Formula; Space group; Functional; Formation energy from the elements [eV/atom]
NaScSe2; Cmmm; r2SCAN meta-GGA; -1.81
YTaNb3N5; R-3m; r2SCAN meta-GGA; -1.41